PBE0-D3(BJ)/SMD//B3LYP-D4 run on reaction SiH(OSiH3)2-SiH3 + HF2⁻ (Si-Si cleavage, aqueous, Si native oxide cluster model), 3 extra explicit H2O, [etchant] = 1 M, associative pathway (remark: this method missed its lab check; no saddle was found, so a constrained structure stands in for it) finished: first transition-state free energy with respect to infinitely separated reactants (silicon–fluorine bond formation and hydrogen transfer, 25 °C) = 55.0 kJ mol⁻¹, G(TS2) − G(separated reactants) for the Si–Si bond-breaking step at 25 °C = 66.1 kJ mol⁻¹